| Compound | Symmetry | System | Functional | Remark | Result |
|---|---|---|---|---|---|
| CsSbTeO6 | Imma | - | HSE06, on the structure from r2SCANh | - | high-frequency dielectric constant (HSE06) 3.42 |
| PtB (platinum monoboride) | R-3m | (01-12) surface plane | r2SCAN+D4 | - | surface energy σ 1.77 J m⁻² |
| strontium niobium oxide SrNb6O16 | Amm2 | - | G0W0 from r2SCAN (with r2SCAN's spin-orbit coupling added) | - | calculated lowest direct energy gap at the G0W0 level including spin–orbit interaction 3.91 eV; calculated minimum direct gap minus fundamental gap from G0W0 with spin-orbit coupling 0.62 eV |
| α-potassium nitrate | Pnma | - | r2SCAN's bands fitted to HSE06's (with spin-orbit coupling) | - | E_CBM − E_VBM of the bands used (HSE06+SOC) 5.12 eV |
| neodymium aluminum germanide NdAl2Ge2 | P-3m1 | - | r2SCAN | - | r2SCAN resistivity of a square wire of width 8 nm at 300 K, including any spin-orbit correction 25.3 μΩ·cm; electron momentum relaxation time at 300 K (Drude model) 11.5 fs; Ziman resistivity ρe-ph at T = 77 K (r²SCAN plus SOC correction, if any) 3.35 μΩ·cm; r2SCAN plasma frequency 4.59 eV; phonon-limited TCR at 300 K (r2SCAN, including any SOC correction) 0.363 % per K; resistivity anisotropy ρ_max/ρ_min (r2SCAN, with any spin-orbit correction) 6.90 |
| Cu2SnSe2S | Cc | temperature: 300 | HSE06 | - | lattice thermal cond. κ_latt ∥ c (T = 300 K, HSE06, Boltzmann eq.) 2.44 W/(m K) |
| Sc2SiS | I41/amd | temperature: 300 | Boltzmann equation in the hybrid HSE06 | - | mean frequency-normalised phonon linewidth at 300 K from HSE06 Boltzmann transport 0.52 %; κC/(κP + κC) at 300 K (phonon BTE, HSE06) 1.39 % |
| TbCuAl | P-62m | - | r2SCAN | - | bulk modulus B0 88 GPa |
| Ag2CdSiS4 | Pc | - | r2SCAN | - | bulk modulus B0 60 GPa |
| Y2Cu2Hg | Cmmm | - | r2SCAN | - | net magnetization 0.00 μ_B/atom |
| tetragonal strontium magnesium tungstate | - | temperature: 300 | PBEsol | - | κL in the highest-conductivity direction (BTE, PBEsol, 300 K) 2.22 W/(m K); average κL at 300 K without isotope scattering (PBEsol, phonon BTE) 2.03 W/(m K); PBEsol-BTE ratio of four-phonon to total scattering for heat-transporting modes at T = 300 K 20.7 %; phonon mean free path at 50% cumulative lattice thermal conductivity at 300 K (BTE, PBEsol) 1.8 nm; a-axis lattice thermal conductivity at 300 K (BTE, PBEsol) 1.91 W/(m K); κL along b at 300 K (BTE, PBEsol) 1.91 W/(m K) |
| La2ZnTiO6 | P21/c | - | HSE06 | - | ω_max(Γ) in HSE06 without LO-TO splitting 712 cm^-1; maximum IR mode intensity calculated with HSE06 1771 km/mol per formula unit; HSE06 total integrated infrared absorption intensity per unit volume 93.99 km/mol per Å³; fraction of the total IR intensity in the strongest line (HSE06) 15 %; ν (strongest IR line, HSE06) 189 cm^-1 |
| GeNb2O6 | C2/c | - | HSE06 | - | calculated bandgap 2.88 eV |
| (001) ordered In0.5GaAl0.5O3 surface | Pna2_1 | - | r2SCAN | may be polar | surface energy σ 1.62 J m⁻² |
| ordered Hf0.875Zr0.125O2 | I-4m2 | - | r2SCAN+rVV10 | - | density 10.03 g cm⁻³; energy above the lowest-energy combination of other phases 39 meV atom⁻¹; atomization energy per atom 7.92 eV/atom |
| Ag2GaAlO4 | P-3m1 | - | r2SCAN | - | density 6.80 g cm⁻³; energy above the lowest-energy combination of other phases 8 meV atom⁻¹; atomization energy per atom 4.74 eV/atom |